AlH(CH3)2Cl* + NiCl* -> Al(CH3)2Cl* + NiHCl* on Al-terminated NiAl (100) by harmonic transition-state theory on r²SCAN+rVV10//rev-vdW-DF2 (remark: the same calculation in rev-vdW-DF2 missed its lab check on barriers; further bonds break past the saddle) => log10 of the backward rate constant in site⁻¹ s⁻¹ at 300 °C and unit coverages 3.2
solid C3H6NSb (SMILES [CH3][Sb]([CH3])[C]#N), molecular crystal, space group C2/c, 4 formula units per primitive cell by rev-vdW-DF2 => volumetric mass density 2.245 g cm⁻³, unique-axis lattice constant 6.087 Å, lowest Γ-point optical phonon wavenumber 21 cm⁻¹
the gas-phase protolysis SiF2(CH3)2 + HF → SiF3CH3 + CH4 by transition-state theory with Eckart tunneling on PBE0-D3(BJ)//ωB97X-D3(BJ) (remark: the same calculation in ωB97M-V missed its lab check on rates) => log10(k_∞/cm³ molecule⁻¹ s⁻¹) at 100 °C -31.3, log10(k_∞/cm³ molecule⁻¹ s⁻¹) at 200 °C -27.5, log10(k_∞/cm³ molecule⁻¹ s⁻¹) at 300 °C -25.0, log10(k_∞/cm³ molecule⁻¹ s⁻¹) at 400 °C -23.2
amorphous In-Zn oxide (In:Zn = 1:5), Zn atom (bonded to 4 O; 3.47 Å from the defect) at interstitial H (charge -1; as H on metal; nearest metals Zn at 1.7 Å, In at 1.9 Å, In at 2.8 Å, Zn at 2.8 Å and Zn at 2.9 Å) by r2SCAN (remark: such values missed their lab check; a learned potential made the glass; usually not the lowest form at this charge) => electric quadrupole interaction constant C_Q(⁶⁷Zn) 26.5 MHz, EFG asymmetry parameter η 0.63
(111) facet of In2O3 in the bixbyite structure, hydroxylated to 3.4 bridging OH per nm², surface In atom (bonded to 5 O, and to O of the adsorbate; 1.7 Å below the adsorbate-free surface's top heavy atom; one of 2 alike) beside reacted acetic acid (split into C2H3O2 (on In) and H (on O)), coverage 0.56 per nm² by PBEsol ΔSCF on r²SCAN+rVV10 geometries (remark: other products may be lower) => In 3d5/2 binding energy shift relative to the substrate peak 0.32 eV
Dy2O3 (Ia-3), Cr on Dy's site, on the 8a site with 6 O neighbours at a mean 2.28 Å by r²SCAN with HSE06 band edges (remark: this method missed its lab check) => lowest stable net charge -1 e
single W adatom on monolayer h-BN under 1.5% of biaxial tension by HSE06+D3(BJ)//r²SCAN+rVV10 (remark: the same calculation in r2SCAN+rVV10 missed its lab check on metal adatoms; D3's coefficients switch near this geometry; functionals disagree on its spin) => energy change on adsorbing an isolated atom on the surface (negative if bound) -0.450 eV
monoclinic ZrO2, pair made of a Si atom occupying a Zr lattice site and a F atom occupying an O lattice site (Si_Zr–F_O), charge 0, spin 1/2, on the O site with 4 Zr at a mean 2.21 Å, about C1 symmetry, nucleus: Si with 3 O at 1.66 to 1.68 Å, part of the defect and with the most spin by r²SCAN on HSE06 geometries (remark: this charge is never the stable one; the isotropic part lacks core polarization) => ²⁹Si isotropic hyperfine coupling constant -1575 MHz, axial spin-dipolar term b of the ²⁹Si A-tensor (A∥ = a_iso + 2b) -60.4 MHz
amorphous ternary oxide containing gallium and zinc in a mole ratio of 5 to 1, O atom (bonded to 3 Ga at 1.89 to 1.94 Å) (the higher in coupling of 2 such), defect-free, quenched sample 6 by r2SCAN (remark: such values missed their lab check; a learned potential made the glass) => ¹⁷O quadrupolar coupling constant C_Q 6.81 MHz, EFG asymmetry parameter η 0.41
clean Al(111) surface, C atom (in C2H6Ga; bonded to 3 H and Ga; one of 2 alike) of the adsorbed product of the step GaMe3 → GaMe2* + Me*, coverage 0.91 per nm² by r²SCAN ΔSCF on r²SCAN+rVV10 geometries (remark: not checked against measurements; the product may have lower forms) => ΔBE(C 1s) vs. C bonded to 3 H and Ga in GaMe3(g) (adsorbate-free surface work function added) -2.07 eV, initial-state part of the C 1s shift (relative to C bonded to 3 H and Ga in gaseous GaMe3, after adding the adsorbate-free surface's work function) 0.36 eV, final-state (screening) part of the C 1s shift (relative to C bonded to 3 H and Ga in gaseous GaMe3, after adding the adsorbate-free surface's work function) -2.43 eV
O vacancy with 2 N in place of 2 O beside it near the interface of Al2O3 on GaN(0001), 0.8 Å into the amorphous Al2O3 from interface 1, the Ga face, (0001), of GaN against Al2O3 by HSE06 (remark: one site in one model; a metastable level; its depth differs with its charge; this method missed its lab check) => -1/-2 CTL relative to the GaN VBM 2.54 eV
the aqueous cleavage of the Si-O bond of Si(OH)3-OAs(OH)2 (a cluster model of arsenic-doped oxide) by HO2⁻ (keeping its O-O bond), 3 further explicit waters, etchant at 1 mol/L, associative path by PBE0-D3(BJ)/SMD//B3LYP-D4 (remark: this method missed its lab check; the change with temperature is unreliable) => log10 of the Eyring rate constant per bond (s⁻¹) at 80 °C and 1 M etchant 5.4